First-principles data

compound & case & method & remark & relative energy of La at this site vs. the film center (negative if more stable here) [eV per La] \\
\hline
substrate-free Hf$_{0.5}$Zr$_{0.5}$O$_{2}$ film 6 cation layers thick, cut parallel to the (101) plane of the tetragonal P42/nmc crystal & indexed on a 3.6 × 3.6 × 5.2 Å cell, Hf and Zr in alternate planes, with 2 H2O taken up on each face, doped with 2 La for Hf and 1 O vacancy per 45 Å² cell, dopants in the outermost cation layer at the face with the higher vacuum level before doping & r²SCAN on r²SCAN+rVV10 geometries & the same calculation in r2SCAN+rVV10 missed its lab check; includes a lasting rearrangement of the host; the doped film is only metastable with the dopants in the middle & -0.536 \\